bromine adatom layer on the silicon-terminated (112) surface of the tetragonal polymorph of MoSi2, simulation cell of 1.24 nm² in the surface plane by r²SCAN+rVV10//rev-vdW-DF2 (remark: not checked against measurements) -> mean formation energy per adsorbate at 0.8 per nm², against Br2(g) -2.20 eV, mean formation energy per adsorbate at 3.2 per nm², against Br2(g) -2.07 eV, mean formation energy per adsorbate at 4.8 per nm², against Br2(g) -2.00 eV
SiH3/t-WSi2(112), Si-terminated surface, simulation cell of 1.24 nm² in the surface plane by optB88-vdW//rev-vdW-DF2 (remark: not checked against measurements; at best metastable in rev-vdW-DF2) -> adlayer formation energy per adsorbate at 0.8/nm², with gaseous SiH4 and H2 as reference states -0.84 eV
an adlayer of CHC on Hf/N-terminated HfN(100), 1.03 nm² cell by RPBE//rev-vdW-DF2 (remark: not checked against measurements) -> adlayer formation energy per adsorbate at 2.9/nm², with gaseous CH4 and H2 as reference states 3.65 eV, adlayer formation energy per adsorbate at 4.9/nm², with gaseous CH4 and H2 as reference states 3.77 eV, adlayer formation energy per adsorbate at 5.8/nm², with gaseous CH4 and H2 as reference states 3.81 eV, adlayer formation energy per adsorbate at 6.8/nm², with gaseous CH4 and H2 as reference states 3.86 eV
adlayer of acac on Sc/Si-terminated ScSi(010) (axes c < a < b), 1.6 nm² cell, acac: acetylacetonate by RPBE//rev-vdW-DF2 (remark: not checked against measurements; lies above a mixture of thinner and denser layers in rev-vdW-DF2) -> ΔE_f per adsorbate at θ = 1.3 nm⁻² (ref. CH4(g), H2O(g), H2(g)) 3.94 eV, ΔE_f per adsorbate at θ = 1.9 nm⁻² (ref. CH4(g), H2O(g), H2(g)) 3.98 eV
Mo(110) slab with a CH3O adsorbate layer, simulation cell of 1.12 nm² in the surface plane by RPBE//rev-vdW-DF2 -> ΔE_f per adsorbate at θ = 11.6 nm⁻² (ref. CH4(g), H2O(g), H2(g)) 1.43 eV, ΔE_f per adsorbate at θ = 12.5 nm⁻² (ref. CH4(g), H2O(g), H2(g)) 1.62 eV
CH3CH(CH2)CH3 adlayer on the Al-terminated Al3Ta(110) surface, simulation cell of 1.4 nm² in the surface plane by optB88-vdW//rev-vdW-DF2 (remark: not checked against measurements; at best metastable in rev-vdW-DF2; may be far too high, as forms that rebuild the surface were set aside) -> adlayer formation energy per adsorbate at 6.5/nm², with gaseous CH4 and H2 as reference states 3.11 eV
adlayer of NiCp on Ni(111), simulation cell of 1.32 nm² in the surface plane by r²SCAN+rVV10//rev-vdW-DF2 (remark: not checked against measurements; its magnetic state may differ from rev-vdW-DF2's) -> average formation energy per adsorbate at a coverage of 3.0 nm⁻², relative to bulk Ni and gas-phase CH4 and H2 5.75 eV, average formation energy per adsorbate at a coverage of 3.8 nm⁻², relative to bulk Ni and gas-phase CH4 and H2 6.00 eV, average formation energy per adsorbate at a coverage of 4.5 nm⁻², relative to bulk Ni and gas-phase CH4 and H2 6.22 eV, average formation energy per adsorbate at a coverage of 5.3 nm⁻², relative to bulk Ni and gas-phase CH4 and H2 6.55 eV
an adlayer of NH2 on Ir(111), 1.03 nm² cell by rev-vdW-DF2 -> adlayer formation energy per adsorbate at 15.5/nm², with gaseous NH3 and H2 as reference states 0.23 eV
CH2CHCH2 overlayer on CoSi2(110) with both Co and Si exposed, simulation cell of 1.21 nm² in the surface plane by optB88-vdW//rev-vdW-DF2 (remark: not checked against measurements) -> adlayer formation energy per adsorbate at 0.8/nm², with gaseous CH4 and H2 as reference states 2.17 eV, adlayer formation energy per adsorbate at 1.6/nm², with gaseous CH4 and H2 as reference states 2.14 eV, adlayer formation energy per adsorbate at 2.5/nm², with gaseous CH4 and H2 as reference states 2.22 eV, adlayer formation energy per adsorbate at 3.3/nm², with gaseous CH4 and H2 as reference states 2.25 eV, adlayer formation energy per adsorbate at 4.9/nm², with gaseous CH4 and H2 as reference states 2.64 eV, adlayer formation energy per adsorbate at 6.6/nm², with gaseous CH4 and H2 as reference states 2.98 eV
an adlayer of atomic F on Si/Ti-terminated C54-TiSi2(131) (axes a < b < c), 1.11 nm² cell by optB88-vdW//rev-vdW-DF2 (remark: not checked against measurements; the surface itself rearranges; lies above a mixture of thinner and denser layers in rev-vdW-DF2) -> mean formation energy per adsorbate at 14.5 per nm², against F2(g) -3.84 eV
overlayer of OH on Si-terminated MnP-type RhSi(011) (axes b < a < c), simulation cell of 1.58 nm² in the surface plane by r²SCAN+rVV10//rev-vdW-DF2 (remark: not checked against measurements) -> adlayer formation energy per adsorbate at 0.6/nm², with gaseous H2O and H2 as reference states -1.35 eV, adlayer formation energy per adsorbate at 2.5/nm², with gaseous H2O and H2 as reference states -1.34 eV, adlayer formation energy per adsorbate at 5.1/nm², with gaseous H2O and H2 as reference states -1.34 eV
an adlayer of MeCp on Rh(111), 1.01 nm² cell by RPBE//rev-vdW-DF2 (remark: not checked against measurements) -> adlayer formation energy per adsorbate at 1.0/nm², with gaseous CH4 and H2 as reference states 6.36 eV, adlayer formation energy per adsorbate at 2.0/nm², with gaseous CH4 and H2 as reference states 6.56 eV, adlayer formation energy per adsorbate at 3.0/nm², with gaseous CH4 and H2 as reference states 7.09 eV
C5H5 adsorbate layer on the ruthenium (10-15) surface, simulation cell of 1.35 nm² in the surface plane by optB88-vdW//rev-vdW-DF2 (remark: not checked against measurements; a forced packing, past saturation) -> adlayer formation energy per adsorbate at 5.2/nm², with gaseous CH4 and H2 as reference states 5.07 eV
atomic F adlayer on N-terminated ε-TaN(10-11), simulation cell of 1.12 nm² in the surface plane by rev-vdW-DF2 (remark: not checked against measurements) -> mean formation energy per adsorbate at 0.9 per nm², against F2(g) -5.08 eV, mean formation energy per adsorbate at 3.6 per nm², against F2(g) -5.07 eV, mean formation energy per adsorbate at 7.1 per nm², against F2(g) -4.75 eV, mean formation energy per adsorbate at 10.7 per nm², against F2(g) -4.44 eV, mean formation energy per adsorbate at 12.5 per nm², against F2(g) -4.22 eV
CH3CH(CH2)CH3 adlayer on the Al-terminated RuAl(100) surface, simulation cell of 1.07 nm² in the surface plane by r²SCAN+rVV10//rev-vdW-DF2 (remark: not checked against measurements; at best metastable in rev-vdW-DF2; a forced packing, past saturation) -> adlayer formation energy per adsorbate at 7.4/nm², with gaseous CH4 and H2 as reference states 4.20 eV
atomic Br adlayer on Al-terminated Al3Ti(110), simulation cell of 1.4 nm² in the surface plane by RPBE//rev-vdW-DF2 (remark: not checked against measurements; lies above a mixture of thinner and denser layers in rev-vdW-DF2) -> mean formation energy per adsorbate at 5.7 per nm², against Br2(g) -1.55 eV
adlayer of Me-amd on Si-terminated IrSi(011) (axes b < a < c), 1.57 nm² cell, Me-amd: N,N'-dimethylacetamidinate by optB88-vdW//rev-vdW-DF2 (remark: not checked against measurements; a forced packing, past saturation) -> ΔE_f per adsorbate at θ = 4.4 nm⁻² (ref. CH4(g), NH3(g), H2(g)) 3.39 eV, ΔE_f per adsorbate at θ = 5.1 nm⁻² (ref. CH4(g), NH3(g), H2(g)) 3.77 eV
an adlayer of atomic C on Mo/N-terminated β-Mo2N(001), 1.08 nm² cell by rev-vdW-DF2 (remark: not checked against measurements; the surface itself rearranges; may be far too high, as forms that rebuild the surface were set aside) -> adlayer formation energy per adsorbate at 8.3/nm², with gaseous CH4 and H2 as reference states 1.23 eV, adlayer formation energy per adsorbate at 9.3/nm², with gaseous CH4 and H2 as reference states 1.33 eV, adlayer formation energy per adsorbate at 11.1/nm², with gaseous CH4 and H2 as reference states 1.76 eV
an adlayer of N(CH3)2 on Si-terminated NbSi2(10-12), 1.53 nm² cell by rev-vdW-DF2 (remark: not checked against measurements; the surface itself rearranges; a forced packing, past saturation; may be far too high, as forms that rebuild the surface were set aside) -> ΔE_f per adsorbate at θ = 7.8 nm⁻² (ref. CH4(g), NH3(g), H2(g)) 2.71 eV
CHC overlayer on Al3Sc(111) with both Al and Sc exposed, simulation cell of 1.16 nm² in the surface plane by r²SCAN+rVV10//rev-vdW-DF2 (remark: not checked against measurements; lies above a mixture of thinner and denser layers in rev-vdW-DF2) -> adlayer formation energy per adsorbate at 3.4/nm², with gaseous CH4 and H2 as reference states 3.38 eV
atomic Cl adlayer on Al/Co-terminated CoAl(110), simulation cell of 0.91 nm² in the surface plane by optB88-vdW//rev-vdW-DF2 (remark: not checked against measurements; the surface itself rearranges) -> mean formation energy per adsorbate at 11.0 per nm², against Cl2(g) -1.77 eV
an adlayer of dmap on Si-terminated NiSi2(111), 1.54 nm² cell, dmap: 1-dimethylamino-2-propoxide by optB88-vdW//rev-vdW-DF2 (remark: not checked against measurements) -> adlayer energy of formation normalised per adsorbate, 0.7 adsorbates per nm², reference gases CH4, H2O, NH3 and H2 2.47 eV, adlayer energy of formation normalised per adsorbate, 1.3 adsorbates per nm², reference gases CH4, H2O, NH3 and H2 2.44 eV, adlayer energy of formation normalised per adsorbate, 2.0 adsorbates per nm², reference gases CH4, H2O, NH3 and H2 2.40 eV, adlayer energy of formation normalised per adsorbate, 2.6 adsorbates per nm², reference gases CH4, H2O, NH3 and H2 2.59 eV, adlayer energy of formation normalised per adsorbate, 3.3 adsorbates per nm², reference gases CH4, H2O, NH3 and H2 2.71 eV, adlayer energy of formation normalised per adsorbate, 3.9 adsorbates per nm², reference gases CH4, H2O, NH3 and H2 3.04 eV
CN overlayer on NiSi(010) (mixed Ni/Si termination, b < a < c), simulation cell of 1.16 nm² in the surface plane by RPBE//rev-vdW-DF2 (remark: not checked against measurements; the surface itself rearranges) -> ΔE_f per adsorbate at θ = 3.5 nm⁻² (ref. CH4(g), NH3(g), H2(g)) 2.64 eV
CsCl-type RuSi(110) (Ru/Si-terminated) with an atomic P adlayer, simulation cell of 0.97 nm² in the surface plane by optB88-vdW//rev-vdW-DF2 (remark: not checked against measurements) -> adlayer formation energy per adsorbate at 1.0/nm², with gaseous PH3 and H2 as reference states -0.76 eV, adlayer formation energy per adsorbate at 4.1/nm², with gaseous PH3 and H2 as reference states -0.76 eV, adlayer formation energy per adsorbate at 6.2/nm², with gaseous PH3 and H2 as reference states -0.73 eV, adlayer formation energy per adsorbate at 8.2/nm², with gaseous PH3 and H2 as reference states -0.67 eV, adlayer formation energy per adsorbate at 10.3/nm², with gaseous PH3 and H2 as reference states -0.62 eV, adlayer formation energy per adsorbate at 14.4/nm², with gaseous PH3 and H2 as reference states -0.44 eV